Calculated properties

H2 adsorbed on Al-terminated Al3Ti(110) precovered with 11.4 Cl per nm², 1.4 nm² cell by rev-vdW-DF2 (remark: the layer has a lower arrangement that the search missed; may include a further rebuilding of the surface; a rough estimate, and no saddle) => adlayer penetration energy, referenced to the gas-phase molecule 1.19 eV